DFT results

PBE run on ScZnInO4 (R3m), +4.5% shear strain between [0001] and [1-100] finished: electron effective mass = 0.26 m_0
r2SCAN+D3(BJ) run on Ga6Al2TeSe7 (P3m1), +1% biaxial strain in the (10-10) plane finished: electron effective mass = 0.49 m_0
PBEsol run on Cs2PbSnI6 (P4/m), -1.2% biaxial strain in the (001) plane finished: electron effective mass = 0.13 m_0
r2SCAN run on Y2ScIn3N6 (C2), +2.4% uniaxial strain along [001] finished: electron effective mass = 0.19 m_0